| crystal | system | theory | remark | isotropic ¹⁷O hyperfine coupling [MHz] | principal ¹⁷O hyperfine value (smallest in size) [MHz] | principal ¹⁷O hyperfine value (middle in size) [MHz] | principal ¹⁷O hyperfine value (largest in size) [MHz] |
|---|---|---|---|---|---|---|---|
| amorphous InGaZnO4 generated with a cooling rate of 270 K/ps | O atom (neighbours Ga at 1.90 Å (which has 3 O), Zn at 1.97 Å (5 O), Ga at 2.02 Å (4 O), In at 2.19 Å (6 O); 3.03 Å from the defect) at an O vacancy (charge +1; the missing O was bonded to 2 In and 1 Ga; nearest metals Ga at 1.8 Å, In at 2.0 Å, In at 2.5 Å, Ga at 3.5 Å and In at 3.5 Å) | HSE06 on r²SCAN geometries | not checked against measurements; a learned potential made the glass; this form is never the stable one in HSE06 | -50.9 | -42.0 | -42.4 | -68.3 |
| amorphous InZnO_x (In/Zn = 1/2) | O atom (neighbours Zn at 1.97 Å (which has 4 O), Zn at 2.00 Å (4 O), Zn at 2.02 Å (5 O), In at 2.09 Å (4 O); 3.1 Å from the defect) at an O vacancy (charge +1; the missing O was bonded to 2 In and 2 Zn; nearest metals In at 2.0 Å, Zn at 2.1 Å, In at 2.2 Å, Zn at 2.9 Å and Zn at 3.5 Å) | r2SCAN meta-GGA | not checked against measurements; a learned potential made the glass; it may ionize in a larger cell; this form is never the stable one in HSE06 | -40.1 | -33.6 | -33.8 | -52.8 |
| amorphous indium gallium zinc oxide with an atomic ratio of In:Ga:Zn = 1:2:1 | O atom (neighbours Ga at 1.83 Å (which has 5 O), In at 2.08 Å (5 O), In at 2.35 Å (5 O); 3.04 Å from the defect) at an O vacancy (charge +1; the missing O was bonded to 1 In and 2 Ga; nearest metals In at 1.7 Å, Ga at 2.0 Å, Ga at 2.0 Å, Ga at 3.6 Å and Ga at 3.8 Å) | r2SCAN meta-GGA | not checked against measurements; a learned potential made the glass; this form is never the stable one in HSE06 | -63.4 | -55.5 | -55.8 | -79.0 |
| amorphous indium gallium zinc oxide with an atomic ratio of In:Ga:Zn = 1:3:6 | O atom (neighbours Ga at 1.86 Å (which has 4 O), Ga at 1.91 Å (3 O), Zn at 1.92 Å (4 O); 3.08 Å from the defect) at an O vacancy holding one H (charge 0; as H on metal; the missing O was bonded to 1 Ga and 3 Zn; nearest metals Ga at 1.8 Å, Zn at 1.9 Å, Zn at 2.4 Å, Zn at 2.7 Å and Ga at 2.9 Å) | HSE06 on r²SCAN geometries | not checked against measurements; a learned potential made the glass; it may ionize in a larger cell; this form is never the stable one in HSE06 | -124 | -110 | -111 | -151 |